{"compound": "wurtzite-stannite CdCu2Se4Si", "system": "Hg at the Cd position (Hg_Cd), 1 of 4 replaced", "method": "DFT (LDA)", "remark": "doubtful: it includes the strain energy of another functional's geometry", "substitution energy [eV]": 0.67}
{"compound": "AsCu2NiS4(100) slab", "space_group": "I-42m, tetragonal", "system": "thickness t = 5.2 Å", "method": "hybrid DFT (HSE06)", "remark": "doubtful: it includes the strain energy of another functional's geometry", "surface energy [J/m²]": 0.29}
{"compound": "NbSeSi", "space_group": "P4/nmm, tetragonal", "system": "free-standing 2D crystal, 3 layers thick", "method": "DFT (r2SCAN)", "work function [eV]": 4.61}
{"compound": "AlBGa2N4", "space_group": "P-42m, tetragonal", "system": "neutral interstitial N (N_i), 32-atom supercell", "method": "r²SCAN+D4", "calculated widest gap near the Fermi level [eV]": 1.687, "calculated gap between filled and empty levels [eV]": 1.687}